We ran HISS on interstitial N in diamond cubic Si (Fd-3m) (net spin 0 μB at charge +1 and 1 μB at charge 0) and found that its mass-weighted displacement ΔQ between the charge states (+1/0) is 1.72 amu^½ Å and its largest displacement of an atom between the charge states (+1/0) is 0.30 Å. We ran HSE06 on oxygen vacancy near the Al2O3/GaN(0001) interface (1.1 Å into the amorphous Al2O3 from interface 1, the Ga face, (0001), of GaN against Al2O3, at a site bonded to 2 Al + 1 Ga) (remark: one site in one model; includes a wider rearrangement of the stack; a lower structure may be missing; this method missed its lab check; includes rebonding) and found that its mass-weighted displacement ΔQ between the charge states (+2/0) is 15.0 amu^½ Å. When the hydrogen interstitial in ZrHfO4 (Pc, No. 7) (net spin 0 μB at charge +1 and 1 μB at charge 0) is calculated with HSE06 (remark: one charge is never the lowest (negative U)), the mass-weighted displacement ΔQ between the charge states (+1/0) is 2.00 amu^½ Å and the largest displacement of an atom between the charge states (+1/0) is 0.40 Å. We ran r²SCAN on manganese at the lanthanum position in hexagonal La2O3 (P-3m1, No. 164) (net spin 3 μB at charge +1 and 4 μB at charge 0, in a metastable form at charge +1) (remark: one charge is never the lowest (negative U); may be a broken-symmetry spin state) and found that its mass-weighted displacement ΔQ between the charge states (+1/0) is 7.59 amu^½ Å and its largest displacement of an atom between the charge states (+1/0) is 0.84 Å. We ran HSE06 on rhenium at the silicon position in β-Si3N4 (net spin 1 μB at charge 0 and 0 μB at charge -1) and found that its mass-weighted displacement ΔQ between the charge states (0/-1) is 1.66 amu^½ Å and its largest displacement of an atom between the charge states (0/-1) is 0.10 Å. When selenium at the oxygen position in monoclinic HfO2 (P2_1/c, No. 14) (on the O site with 3 Hf neighbours at a mean 2.08 Å, net spin 1 μB at charge +1 and 0 μB at charge 0) is calculated with DD-r²SCAN (remark: it has rearranged away from the named sites; one charge is never the lowest (negative U)), the mass-weighted displacement ΔQ between the charge states (+1/0) is 3.27 amu^½ Å and the largest displacement of an atom between the charge states (+1/0) is 0.26 Å. When O vacancy in the vicinity of the a-SiO2/a-Al2O3 interface (2.1 Å into the amorphous Al2O3 from interface 2, at a site bonded to 3 Al) is calculated with HSE06 (remark: one site in one model; includes a wider rearrangement of the stack; not converged with the cell's size; a lower structure may be missing; this method missed its lab check; includes rebonding), the mass-weighted displacement ΔQ between the charge states (+2/0) is 23.0 amu^½ Å. We ran DD-r²SCAN on Mo on Ga's site in wurtzite GaN (P63mc) (net spin 1 μB at charge +2 and 2 μB at charge +1) and found that its mass-weighted displacement ΔQ between the charge states (+2/+1) is 1.14 amu^½ Å and its largest displacement of an atom between the charge states (+2/+1) is 0.08 Å.